r2SCAN meta-GGA gives CoIrZnAl [F-43m] an avg. Bader vol. (Co) of 12.9 Å³, an avg. Bader vol. (Ir) of 23.1 Å³, an avg. Bader vol. (Zn) of 10.2 Å³ and an avg. Bader vol. (Al) of 5.0 Å³.
r2SCAN meta-GGA gives Ti2Nb6Rh [C2/m] an avg. Bader vol. (Ti) of 11.7 Å³, an avg. Bader vol. (Nb) of 18.2 Å³ and an avg. Bader vol. (Rh) of 22.1 Å³.
r2SCAN+rVV10 predicts that triclinic C2H8Ag2ClN5O3S2 [P-1] has an avg. Bader vol. (Cl) of 28.4 Å³.
r2SCAN meta-GGA gives orthorhombic Sc-Mg-Co compound ScMgCo [Cmcm] an avg. Bader vol. (Sc) of 12.5 Å³, an avg. Bader vol. (Mg) of 19.8 Å³ and an avg. Bader vol. (Co) of 24.3 Å³.
r2SCAN+rVV10 gives monoclinic CsAcMgTe3 (cesium actinium magnesium telluride) [P21/m] an avg. Bader vol. (Cs) of 40.9 Å³, an avg. Bader vol. (Mg) of 7.4 Å³, an avg. Bader vol. (Ac) of 27.6 Å³ and an avg. Bader vol. (Te) of 57.2 Å³.
r2SCAN meta-GGA gives rhombohedral C1 S3 Sc8 Te3 [R-3m] an avg. Bader vol. (Sc) of 12.7 Å³, an avg. Bader vol. (C) of 19.4 Å³, an avg. Bader vol. (Te) of 39.6 Å³ and an avg. Bader vol. (S) of 28.7 Å³.
r2SCAN meta-GGA gives Ni6Zn2Al [P-62m] an avg. Bader vol. (Ni) of 12.4 Å³, an avg. Bader vol. (Zn) of 11.0 Å³ and an avg. Bader vol. (Al) of 5.1 Å³.
r2SCAN meta-GGA predicts that La6PdAu2N [P21/c] has an avg. Bader vol. (La) of 26.9 Å³, an avg. Bader vol. (Pd) of 30.8 Å³, an avg. Bader vol. (Au) of 37.8 Å³ and an avg. Bader vol. (N) of 15.8 Å³.
r2SCAN meta-GGA gives HfNb2Mn [Immm] an avg. Bader vol. (Hf) of 15.3 Å³, an avg. Bader vol. (Nb) of 17.7 Å³ and an avg. Bader vol. (Mn) of 16.9 Å³.
r2SCAN meta-GGA predicts that rhombohedral La-Ni-Cu compound LaNi2Cu [R3m] has an avg. Bader vol. (La) of 22.7 Å³, an avg. Bader vol. (Ni) of 15.9 Å³ and an avg. Bader vol. (Cu) of 15.5 Å³.
r2SCAN+rVV10 predicts that triclinic C4H8Cl2N8Zn [P-1] has an avg. Bader vol. (Zn) of 11.7 Å³, an avg. Bader vol. (C) of 5.6 Å³, an avg. Bader vol. (N) of 17.3 Å³, an avg. Bader vol. (H) of 3.1 Å³ and an avg. Bader vol. (Cl) of 33.2 Å³.
r2SCAN meta-GGA predicts that Ca3Pd2Ge3 [Cmcm] has an avg. Bader vol. (Ca) of 14.1 Å³, an avg. Bader vol. (Pd) of 24.5 Å³ and an avg. Bader vol. (Ge) of 25.9 Å³.